Compound; System; Method; Remark; Hill average of the bulk modulus, KH [GPa]; Isotropic aggregate shear modulus, (GV + GR)/2 [GPa]
tetragonal (P42/nmc) phase of HfO2 doped with Mg on 9.38% of cation sites, with 4.69% of the O sites vacant for charge compensation; stress-free, one quasi-random Hf29Mg3O61 cell; r2SCAN+rVV10; "not checked against measurements; the tetragonal cell is distorted, and is tetragonal only on average; nearer to cubic than to tetragonal"; 197; 76
t-phase (P42/nmc) Hf0.5Zr0.5O2 with Al and Ce dopants on 12.5% and 6.25% of the cation sites and compensating vacancies on 3.12% of the O sublattice; stress-free, one quasi-random Hf13Zr13Al4Ce2O62 cell; r2SCAN+rVV10; "not checked against measurements; the tetragonal cell is distorted, and is tetragonal only on average"; 187; 67
polar orthorhombic (Pca21) ZrO2 with La on 6.25% of the cation sites and H on 3.12% of the anion sites; stress-free, one quasi-random Zr30La2O62H2 cell; r2SCAN+rVV10; not checked against measurements; 197; 100
polar orthorhombic (Pca21) ZrO2 with Ge on 6.25% of the cation sites; stress-free, one quasi-random Zr30Ge2O64 cell; HSE06; not checked against measurements; 181; 86